Calculated properties

ordered Hf0.5Zr0.5Ni6Sb in I4/mmm was studied in WC, where its density of states within about 0.4 eV of the Fermi level equals 0.553 states/eV per atom.

A Se-for-As substitution in AlAsIn2N2 in P3m1 (substituted fraction x = 1/4) was studied in MGGAC, where its density of states within about 0.4 eV of the Fermi level equals 0.063 states/eV per atom.

A Zn-for-Si substitution in CaCo2GeSi in I4mm (substituted fraction x = 1/5) was studied in HSE06, where its density of states within about 0.4 eV of the Fermi level equals 0.293 states/eV per atom.

A Hg-for-Al substitution in AlC2Zr3 MAX phase (substituted fraction x = 1/6) was studied in HSE06, where its density of states within about 0.4 eV of the Fermi level equals 0.248 states/eV per atom.